Simulation summary

| compound | symmetry | system | theory | a [Å] | length of lattice vector c [Å] | mean distance between the dopant and its 6 nearest neighbours [Å] | ΔV_atom/V_atom [%] |
|---|---|---|---|---|---|---|---|
| In₂ScGaO₆ | R3 | substitutional Sn on the Ga site, on 1 of 4 sublattice sites | PBEsol | 5.372 | 14.23 | 2.088 | 2.404 |